First-principles data

- Mn2Cu3 (C2/m), (100) surface, 7.3 Å film: DFT (PBE) density of states within about 0.2 eV of the Fermi energy 0.776 states/eV per atom, spin polarisation of the electronic states near the Fermi level -36.42 %, maximum spin magnetic moment on a single atom 4.161 Bohr magnetons
- rhombohedral HfZrC2(10-10) surface (R-3m), 5.7 Å thick: DFT (PBE) work function 3.9 eV
- hexagonal close-packed aluminum(11-20) surface, 5.7 Å thick: DFT (PBEsol) work function 4.1 eV; vs lab value: Al (Fm-3m): work function = 4.24 eV (298 K, contact potential difference)
- monoclinic W2Mo2Se7Te (Cm), bismuth substitutional on tellurium (BiTe), 1-in-4 replacement: DFT (r2SCAN) net spin magnetisation per cell 1 Bohr magnetons, maximum spin magnetic moment on a single atom 0.169 Bohr magnetons
- Sb4S3Te3, iodine substitutional on tellurium (ITe) (site 1 of 3) in a sheet, 1-in-6 replacement: RPBE (remark: doubtful) net spin magnetisation per cell 0.308 Bohr magnetons, maximum spin magnetic moment on a single atom 0.041 Bohr magnetons
- triclinic In2Ga3AsN4 (P1), beryllium substitutional on gallium (BeGa) (site 1 of 3), 1-in-9 replacement: PBE0 computed gap between the highest occupied and lowest unoccupied levels 1.177 eV, net spin magnetisation per cell 1 Bohr magnetons, maximum spin magnetic moment on a single atom 0.231 Bohr magnetons
- cubic C (carbon) (Fd-3m), (111) facet, 12.3 Å film with H-terminated surfaces: hybrid DFT (HSE06) computed E_g^dir 3.309 eV; vs lab value: bulk C (diamond, Fd-3m): smallest direct gap = 7.4 eV (298 K)
- Li6AsPO8 (Pm): MACE-MPA-0+D3(BJ) (machine-learned potential) cell volume per atom 10 Å^3/atom
- orthorhombic Sr2AuC (Cmcm): DFT (PBEsol) density of states within about 0.2 eV of the Fermi energy 0.697 states/eV per atom
- orthorhombic barium chloride(001) surface (Pnma), 4.7 Å thick: DFT (PBEsol) VBM depth below vacuum 7.8 eV
- cubic Ti4Cu2O (F-43m): DFT (PBEsol) density of states within about 0.4 eV of the Fermi energy 1.032 states/eV per atom
- cubic indium phosphide (F-43m), mercury substitutional on indium (HgIn), 1-in-16 replacement: DFT-LDA length of lattice vector a 5.828 Å, doped-site bond distance d_avg, averaged over the 4 nearest neighbours 2.510 Å, relative change in mean atomic volume -0.257 %